Calculated properties

GaAl3AsSb3 (space group Cm) (-2% biaxial strain in the (100) plane) was studied in DFT (PBEsol), where its longest distance from Al to its first shell of neighbours equals 2.668 Å and its strain normal to the (100) plane equals 1.124 %. orthorhombic lanthanum lutetium oxide (LaLuO₃) (space group Pnma) (uniaxially strained by +1% along [001]) was studied in MACE-MPA-0+D3(BJ) (machine-learned potential), where its volume equals 14.4 Å³/atom.